Within r2SCAN, TiCu4ZnAl2 (I41/amd) is found to have a Ti 3d projected DOS at the Fermi level (states/eV per Ti atom) of 0.63, a Cu 3d projected DOS at the Fermi level (states/eV per Cu atom) of 0.052, a Zn 3d projected DOS at the Fermi level (states/eV per Zn atom) of 0.006 and an Al 3p projected DOS at the Fermi level (states/eV per Al atom) of 0.13.